When a boron atom occupying a selenium lattice site (BSe) in GeAsSe (No. 52) is calculated with r²SCAN+rVV10, the Bader charge of the B atom (defect charge +1) is -0.02 e, the Bader charge of the B atom (defect charge 0) is -0.07 e, the Bader charge of the B atom (defect charge -1) is -0.11 e, the Bader charge of the B atom (defect charge -2) is -0.29 e and the Bader charge of the B atom (defect charge -3) is -0.08 e.

When a substitutional B impurity at the Dy site in bixbyite dysprosium oxide (site 8a, first coordination shell 6 × O, average site–O distance 2.28 Å) is calculated with r2SCAN (remark: this charge state isn't settled), the Bader charge of the B atom (defect charge +4) is 2.40 e, the Bader charge of the B atom (defect charge +3) is 2.40 e, the Bader charge of the B atom (defect charge 0) is 2.39 e and the Bader charge of the B atom (defect charge -1) is 2.39 e.

When a boron atom occupying a barium lattice site (BBa) in tetragonal barium titanium oxide is calculated with r2SCAN (remark: the perfect host is probably unstable at 0 K), the Bader charge of the B atom (defect charge +1) is 2.39 e.

We ran r²SCAN+rVV10 on a boron atom occupying a selenium lattice site (BSe) in cristobalite-like germanium(IV) selenide (No. 122) and found that its Bader charge of the B atom (defect charge -1) is 0.20 e and its Bader charge of the B atom (defect charge -3) is 0.34 e.